Simulation summary

| crystal | symmetry | system | functional | remark | result |
|---|---|---|---|---|---|
| the reaction 3 MoCl4(g) + SiCl4(g) + 8 H2(g) → Mo3Si(s) + 16 HCl(g) | - | - | RPBE//rev-vdW-DF2 | this method missed its lab check, putting depositions too far uphill | reaction energy without zero-point or thermal corrections 3.58 eV; Δ<sub>r</sub>G at 200 °C, p<sub>i</sub> = 1 bar for every gas 1.09 eV; Δ<sub>r</sub>G at 300 °C, p<sub>i</sub> = 1 bar for every gas 0.56 eV; Δ<sub>r</sub>G at 400 °C, p<sub>i</sub> = 1 bar for every gas 0.03 eV |
| anatase TiO2 with 2 N for O and 1 O vacancy in 16 formula units | - | lowest arrangement found, stress-free | DFT (LDA) | the same calculation in r2SCAN+rVV10 missed its lab check; these methods wrongly put other TiO2 phases below rutile | E<sub>rel</sub> (rutile reference) -55.5 meV per formula unit |
| aqueous conversion of [BiF3(H2O)2] (distorted square pyramidal, singlet) to [BiF3] (trigonal pyramidal, singlet) | - | equation balanced using liquid H2O | LC-ωPBE-D3(BJ)/SMD//B3LYP-D4 with no outer waters | not checked against measurements | standard-state Gibbs free energy change (25 °C) -5.5 kJ/mol |
| c-CCHCH<sub>2</sub>CH<sub>2</sub>CHCH/Co(0001) | - | - | rev-vdW-DF2 | - | nearest surface Co distance from adsorbate C 1.89 Å; longest C-C bond length in the adsorbate 1.53 Å |
| t-phase ZrO<sub>2</sub> (space group P42/nmc) with 12.5 cation% Gd and 12.5 cation% Ta | - | relaxed lattice parameters and positions (zero stress), one Zr<sub>24</sub>Gd<sub>4</sub>Ta<sub>4</sub>O<sub>64</sub> SQS, no configurational averaging | DFT-r2SCAN | not checked against measurements | mean optical dielectric constant 5.01 |
| model 2 of the a-HfO<sub>2</sub>/a-SiO<sub>2</sub> interface with a nearby oxygen vacancy | - | 1.2 Å into the amorphous SiO2 from interface 1, total charge 0, reaction: Si-Si + a free H atom → Si• + H-Si, or a bridge of H | DFT-r2SCAN | one path at one site in one model; not checked against measurements | energy of the initial state relative to the neutral site alone and a free H atom -0.08 eV; energy of the transition state relative to the neutral site alone and a free H atom -0.03 eV; energy of the final state relative to the neutral site alone and a free H atom -0.75 eV |
| am-In<sub>2</sub>O<sub>3</sub> | - | O atom (of a hydroxyl; neighbours In at 2.10 Å (which has 4 O), In at 2.13 Å (5 O); H at 0.983 Å; 0.98 Å from the defect) at interstitial H (charge +1; as a hydroxyl; nearest metals In at 2.7 Å, In at 2.8 Å, In at 3.1 Å, In at 3.2 Å and In at 3.2 Å), smeared by 1 eV, energy axis anchored to the peak position measured for ZnO | r2SCAN with a full core hole | such values missed their lab check; a learned potential made the glass; includes a lasting rearrangement of the glass | photon energy at which the O K-edge absorption cross section first reaches 0.25 Mb 532.98 eV; spectral centroid E<sub>c</sub> of the oxygen K-edge absorption in the range 528 to 548 eV 539.22 eV; E<sub>peak</sub> (O K-edge XAS, peak 1 of 3) 534.3 eV; energy of the 2nd of 3 peaks in the O K-edge XANES 537.6 eV; O K-edge photoabsorption peak location (no. 3 of 3) 541.5 eV |
| iridium | #225 | substrate-free layer, 1.16 nm thick, parallel to the (100) plane, slab of 6 atomic layers, ordered H adlayer (6.7 atoms/nm²) on the top surface, 300 K, transport along [011] | PBEsol on rescaled r2SCAN geometries | not checked against measurements | ballistic conductance normalised to width 20.7 G₀/nm; Sharvin conductance per unit cross section G<sub>Sh</sub>/A 1.39 ×10¹⁵ S/m²; (G<sub>bal</sub>/A)/(G<sub>bal</sub>/A)_bulk 0.682; CRTA conductivity divided by the bulk value at identical τ 0.499; fraction of the adsorbate-free film's ballistic conductance along the same lattice direction 0.803 |
| Ti substituting for Co at the coincidence interface of Si-terminated CoSi2(111) with β-Si3N4(0001) | - | one impurity atom per 0.49 nm², near-coincidence match of 4:1 surface cells, in-plane rotation 0°, misfit accommodated by straining Si<sub>3</sub>N<sub>4</sub> -1.2% and -1.2% | DFT-r2SCAN | not checked against measurements; an idealized interface, with no sites tried inside the Si3N4; the fracture surfaces are metastable | free-surface segregation energy from a substitutional site in bulk CoSi<sub>2</sub> (negative if bound), solute on the CoSi<sub>2</sub> fracture surface -0.44 eV |
| Al(C<sub>2</sub>H<sub>5</sub>)Cl<sub>2</sub> adsorbate on Al<sub>3</sub>Ti(110), Al-terminated | - | - | detailed balance with unit sticking on RPBE//rev-vdW-DF2 | the same calculation in rev-vdW-DF2 missed its lab check on binding energies | log10 k<sub>des</sub> (s⁻¹) at 200 °C 9.0; log10 k<sub>des</sub> (s⁻¹) at 300 °C 10.5; log10 k<sub>des</sub> (s⁻¹) at 400 °C 11.5 |
| third intermediate in the aqueous cleavage of the Si-O bond of Si(OH)2F-OSi(OH)3 (a cluster model of SiO2) by NH3 | - | 3 further explicit waters, etchant at 1 mol/L, associative path; at this point: adduct | ωB97M-V/SMD//B3LYP-D4 | - | Wiberg index of the scissile Si–O bond to the leaving group 0.34; intrinsic atomic orbital (IAO) charge on the Si center 1.86 e; charge of the departing O atom in the intrinsic atomic orbital basis -0.85 e; Wiberg bond order of the new Si–N bond 0.44 |
| activated complex of the gas-phase reaction in which SiH<sub>4</sub> silylates SnCl<sub>2</sub> to yield Sn(SiH<sub>3</sub>)Cl and HCl | - | singlet reaction channel | ωB97X-D3(BJ) | - | abs(ν<sub>imag</sub>) 886 1/cm; tin–hydrogen interatomic distance for the additional bond joining the reactants 2.16 Å; Mayer bond order (MBO) of the additional Sn–H bond linking the reactants 0.13; Hirshfeld charge of the first reactant fragment -0.01 e |
| an isolated pair of neutral Cl and Cr atoms | - | lowest electronic state found, spin-unrestricted | scalar-relativistic PBE0 | unlike r2SCAN's | number of spin-up minus spin-down electrons with the atoms 1.2 Å apart 3; number of spin-up minus spin-down electrons with the atoms 1.3 Å apart 3 |
| NH<sub>2</sub>/NH-terminated amorphous Si<sub>3</sub>N<sub>4</sub> (4.3 NH<sub>2</sub>/nm², 4.3 NH/nm²) | - | reaction [CH3O3S]* + Ru(tmm)(CO)3 → [CH3O3S]Ru(tmm)(CO)2* + CO (Ru(tmm)(CO)3 = tricarbonyl(trimethylenemethane)ruthenium) at a full inhibitor layer of methanesulfonic acid (bound by MeSO3H + NH2* → CH3SO3* + NH3; 3.4 per nm²), 1.16 nm² supercell, gas pressure 10 Pa | transition-state theory on optB88-vdW//r2SCAN+rVV10 | not checked against measurements; an unconfirmed saddle; its edge-sharing tetrahedra may be unusually reactive; one patch of a glass that a learned potential made; the slab has a lower form; with estimated vibrations | Arrhenius activation energy for reaction from the adsorbed state (250 °C) 1.87 eV; decadic logarithm of the rate coefficient in s⁻¹ for reaction out of the adsorbed state at 250 °C -4.5; lg(k<sub>rev</sub>/s⁻¹), T = 250 °C 9.8; log10 of the probability of reaction per gas-surface collision at 250 °C -15.4 |
| amorphous In-Ga-Zn oxide (In:Ga:Zn = 1:3:6) | - | O atom (bonded to 1 Ga and 2 Zn at 1.78 to 1.97 Å), defect-free, quenched sample 2 | HSE06 on r2SCAN geometries | such values missed their lab check; a learned potential made the glass | ¹⁷O quadrupole coupling C_Q (eQV_zz/h) 4.86 MHz |
| CaNi<sub>4</sub>Sn<sub>2</sub> | #140 | at the r2SCAN equilibrium geometry | LAK + Boltzmann transport with a constant relaxation time | the same calculation in r2SCAN missed its lab check on Hall coefficients for a constant mean free path; so anisotropic that a polycrystal's value can lie far from the mean | weak-field ordinary Hall coefficient at 295 K with the magnetic field along the a axis -0.045 ×10⁻¹⁰ m³/C; ordinary part of the weak-field Hall coefficient at 295 K for H//c (R<sub>H</sub> < 0 if electron-like) -4.20 ×10⁻¹⁰ m³/C; orientation-averaged normal Hall coefficient at 295 K (low field, negative for n-type conduction) -1.43 ×10⁻¹⁰ m³/C |
| single Cr adatom on a MoS<sub>2</sub> monolayer | - | - | r2SCAN+rVV10 | - | d<sub>min</sub>(adatom–S) at the lowest-energy adsorption site 2.42 Å; elevation above the unadsorbed surface's outermost atom at the energetically lowest site 1.58 Å; Bader charge at the lowest-energy site 0.72 e; size of the adatom's Hirshfeld spin moment at its lowest-energy binding site 4.63 Bohr magnetons |
| amorphous InGaZnO4 of low density (5.24 g/cm³) | - | Ga atom (bonded to 5 O at 1.84 to 2.08 Å), defect-free, quenched sample 4 | LAK on r2SCAN geometries | such values missed their lab check; a learned potential made the glass | C_Q(⁷¹Ga) 11.3 MHz |
| gas-phase reaction Hf(NMe2)(OMe)3 → HfH(OMe)3 + MeN=CH2 | - | - | CCSD(T)//PBE0-D3(BJ) | not checked against measurements; the saddle lies below the separated products | ΔH‡ (298 K), one step 177.9 kJ/mol |
| Al<sub>2</sub>SiO<sub>5</sub> in non-crystalline form | - | reaction Al-O + HF → Al-F + H-O of one molecule with one Al-O bond, lowest located in a site search for this bond type | PBE0-D3(BJ) on r2SCAN+rVV10 geometries | the same calculation in r2SCAN+rVV10 missed its lab check on reaction energies; a learned potential made the glass; the search is unsure in glasses with a metal; the attacked bond doesn't fully break | ΔE<sub>rxn</sub> (vs. free molecule + empty glass, negative = favourable) -1.96 eV |
| a-HfO<sub>2</sub> with an OH site density of 6.7 sites/nm² | - | reaction O-H* + Zr(NMe2)4 → O-Zr(NMe2)3* + HNMe2 (Zr(NMe2)4 = tetrakis(dimethylamido)zirconium), 1.19 nm² supercell, gas pressure 10 Pa | transition-state theory on optB88-vdW//r2SCAN+rVV10 | r2SCAN+rVV10 missed its lab check on sticking probabilities; an upper limit; no saddle was found; one patch of a glass that a learned potential made; with estimated vibrations | lg(r<sub>net</sub> / s⁻¹) per site, competing pathways excluded, T = 150 °C 4.2; lg(r<sub>net</sub> / s⁻¹) per site, competing pathways excluded, T = 250 °C 4.1; lg(r<sub>net</sub> / s⁻¹) per site, competing pathways excluded, T = 350 °C 4.1; lg(r<sub>net</sub> / s⁻¹) per site, competing pathways excluded, T = 450 °C 4.1 |
| bare Ru(0001) surface | - | reaction C6H6N* + H2O → aniline + OH* at a full inhibitor layer of aniline (bound by aniline → C6H6N* + ½ H2; 1.9 per nm²), 1.57 nm² surface unit cell | r2SCAN+rVV10 | - | ZPE correction to the transition-state energy, relative to the separated reactants -0.01 eV |
| La-substituted polar orthorhombic Hf<sub>0.5</sub>Zr<sub>0.5</sub>O<sub>2</sub> with La on 6.25% of cation sites and 1.56% of the O sites vacant to compensate it | - | (001) film, +3% biaxial strain, Hf<sub>15</sub>Zr<sub>15</sub>La<sub>2</sub>O<sub>63</sub> SQS cell, homogeneous polarization switching via Pbcm with O crossing the cation planes | r2SCAN+rVV10 | - | volume per cation site (TS) 34.48 Å3; computed bandgap energy (at the transition state) 3.5 eV |
| reactant complex of the gas-phase oxidative addition Ir(C2H4)Cp + HI → IrH(C2H4)CpI | - | singlet state | r2SCAN-D4//ωB97X-D3(BJ) | not checked against measurements | relative enthalpy ΔH at 298 K (isolated reactants taken as zero) -76.8 kJ/mol |